PBEsol on HSE06 geometries gives a gallium–oxygen divacancy (V_Ga–V_O) in β-Ga2O3 (charge 0, spin 1/2, on the Ga site with 4 O at a mean 1.84 Å and the O site with 3 Ga at a mean 1.91 Å, about Cs symmetry, nucleus: Ga with 4 O at 1.81 to 1.89 Å, 3.29 Å from the atom with the most spin, mean of 2 alike) an e²qQ/h for ⁶⁹Ga of 17.3 MHz and a spin density integrated over the atom's Voronoi cell of -0.001 electrons.
PBEsol on HSE06 geometries predicts that the tin-vacancy pair (Sn_Ga–V_Ga) in gallium nitride (GaN) (charge -1, spin 1/2, about C1 symmetry, nucleus: Ga with 4 N at 1.92 to 1.96 Å, 1.92 Å from the atom with the most spin, the lower in isotropic coupling's size of 2 such) has an e²qQ/h for ⁶⁹Ga of 13.1 MHz and a spin density integrated over the atom's Voronoi cell of -0.002 electrons.